Simulation summary

HSE06 predicts that a (110) film of BaCd (about 9 Å thick, with Y for the outermost Ba) has a computed energy band gap of 0.00 eV. r²SCAN gives the In$_{\mathrm{Zn}}$ defect in Sc$_{4}$RhNi$_{2}$Zn (R-3m) (1 in 4) a cell length a of 4.560 angstrom, a unit cell dimension c of 22.44 angstrom, an average bond length at the dopant site (8 nearest neighbors) of 2.903 angstrom and a ΔV/V (per-atom volumes) of 1.613 %.